Q: What does RPBE//r²SCAN+rVV10 give for the reaction Zr* + F* + NH3(g) → Zr(NH2)* + HF(g) at a top Zr atom (originally bonded to 6 F; already out on the surface, 6.4 Å from its lattice site) on F-covered monoclinic ZrO$_2$(-111), 18.0 F atoms/nm² (in a rebuilt form of the surface, 1.33 nm² cell) (remark: not checked against measurements; includes a rearrangement of the surface; the surface has many rebuilt forms, and lower ones may exist; the surface is metastable, as it has a lower form)?
A: The ΔE$_{uptake}$ of the ligand is 2.95 eV.

Task: estimate the HSE06-D3(BJ)//r²SCAN+rVV10 result for the reaction Sn(dmae)2* + F* + Hdmae(g) → Sn(dmae)3* + HF(g) (dmae = 2-dimethylaminoethoxide) at a top Sn atom (originally bonded to 5 O and 1 F) on surface-fluorinated rutile-type SnO$_2$(110) with an areal F density of 9.3 nm⁻² (1.29 nm² cell) (remark: not checked against measurements; a ligand is more a radical than an anion; a state may be metastable; crowded by its periodic images; its electronic state is in doubt; sensitive to the slab's thickness).
Answer: ΔE$_{uptake}$ of the ligand -0.47 eV

Q: What does ωB97M-V//r²SCAN+rVV10 give for the reaction Ga* + F* + HNMe2(g) → Ga(NMe2)* + HF(g) at the added Ga atom (originally bonded to 6 F) on GaF$_3$ (01-12) with one GaF$_3$ unit added (2.01 nm² cell) (remark: not checked against measurements; a state may be metastable)?
A: The ΔE$_{uptake}$ of the ligand is -0.43 eV.

Q: What does rev-vdW-DF2//r²SCAN+rVV10 give for the reaction Pd* + N2H4(g) → Pd(N2H4)* at a top Pd atom (originally bonded to 4 Cl) on (110) facet of α-PdCl$_2$ (1.55 nm² cell) (remark: not checked against measurements)?
A: The ΔE$_{uptake}$ of the ligand is -0.72 eV.

Q: What does rev-vdW-DF2//r²SCAN+rVV10 give for the reaction Al(OiPr)* + F* + iPrOH(g) → Al(OiPr)2* + HF(g) at a top Al atom (originally bonded to 5 F) on α-AlF3(01-12) at its fivefold site (1.92 nm² cell) (remark: not checked against measurements; a state may be metastable)?
A: The ΔE$_{uptake}$ of the ligand is 0.92 eV.

Task: estimate the r²SCAN+rVV10 result for the reaction La* + Cl* + CF3COOH(g) → La(CF3COO)* + HCl(g) at a top La atom (originally bonded to 8 Cl) on LaCl3(10-10) (1.96 nm² cell) (remark: not checked against measurements).
Answer: ΔE$_{uptake}$ of the ligand -0.38 eV

Task: estimate the ωB97M-V//r²SCAN+rVV10 result for the reaction Mg* + F* + C2H6(g) → Mg(C2H5)* + HF(g) at a top Mg atom (originally bonded to 5 F) on MgF$_2$(110) (1.58 nm² cell) (remark: not checked against measurements).
Answer: ΔE$_{uptake}$ of the ligand 3.57 eV

Q: What does HSE06-D3(BJ)//r²SCAN+rVV10 give for the reaction Mn* + SMe2(g) → Mn(SMe2)* at a top Mn atom (originally bonded to 5 Cl) on MnCl2(10-14) (1.58 nm² cell) (remark: not checked against measurements)?
A: The ΔE$_{uptake}$ of the ligand is -1.00 eV.

Task: estimate the r²SCAN+rVV10 result for the reaction Hf* + Cl* + NH3(g) → Hf(NH2)* + HCl(g) at a top Hf atom (originally bonded to 4 O and 3 Cl) on chlorinated m-HfO$_2$(-111) with 9.2 Cl/nm² (1.31 nm² cell) (remark: not checked against measurements; a state may be metastable; includes the strain of a crowded layer; may include a rearrangement of the surface).
Answer: ΔE$_{uptake}$ of the ligand 0.09 eV

Q: What does ωB97M-V//r²SCAN+rVV10 give for the reaction Ni(THF)* + THF(g) → Ni(THF)2* at the added Ni atom (originally bonded to 4 Cl) on NiCl$_2$ (10-14) with one NiCl$_2$ unit added (1.44 nm² cell) (remark: not checked against measurements)?
A: The ΔE$_{uptake}$ of the ligand is -1.21 eV.

Task: estimate the ωB97M-V//r²SCAN+rVV10 result for the reaction Zr(OCH3)3* + F* + CH3OH(g) → Zr(OCH3)4* + HF(g) at the added Zr atom (originally bonded to 6 F) on β-ZrF4(100) with one added ZrF4 unit (1.54 nm² cell) (remark: not checked against measurements).
Answer: ΔE$_{uptake}$ of the ligand 0.26 eV

Q: What does RPBE//r²SCAN+rVV10 give for the reaction Li* + F* + H2O(g) → Li(OH)* + HF(g) at a top Li atom (originally bonded to 5 F) on LiF(100) (1.18 nm² cell) (remark: not checked against measurements)?
A: The ΔE$_{uptake}$ of the ligand is 1.07 eV.